Computed values

Within SOGGA, intermetallic CaCuAuSn$_{2}$ (space group P$\bar{1}$, No. 2) (remark: doubtful: it includes the strain energy of another functional's geometry) is found to have an energy relative to the ordered P2/c structure of -2.304 meV atom⁻¹.
indium tantalate (InTaO$_{4}$) (space group P2$_{1}$2$_{1}$2, No. 18) was studied in SCAN+rVV10 (remark: doubtful: it includes the strain energy of another functional's geometry), where its energy relative to the ordered P2/c structure equals 78.35 meV atom⁻¹.
Within r2SCAN, Nb2AlGa (space group F222) (remark: doubtful) is found to have an energy relative to the ordered P2/c structure of -10.64 meV atom⁻¹.
gallium tantalate (GaTaO$_{4}$) (space group P2$_{1}$2$_{1}$2, No. 18) was studied in PBEsol, where its energy relative to the ordered P2/c structure equals 46.71 meV atom⁻¹.
Within HISS, indium niobate (InNbO$_{4}$) (space group P2$_{1}$2$_{1}$2, No. 18) (remark: doubtful: it includes the strain energy of another functional's geometry) is found to have an energy relative to the ordered P2/c structure of 87.14 meV atom⁻¹.
Within r2SCAN, zinc tungstate (ZnWO$_{4}$) (space group C2, No. 5) is found to have an energy relative to the ordered P2/c structure of 152.4 meV atom⁻¹.
In$_{4}$HgTe$_{3}$ (indium mercury telluride) (space group Pmmm, No. 47) was studied in PBEsol (remark: doubtful), where its energy relative to the ordered P2/c structure equals 19.48 meV atom⁻¹.
intermetallic Pd$_{4}$In$_{3}$Sn$_{3}$ (space group P$\bar{1}$, No. 2) was studied in HSE06 (remark: doubtful: it includes the strain energy of another functional's geometry), where its energy relative to the ordered P2/c structure equals 2.293 meV atom⁻¹.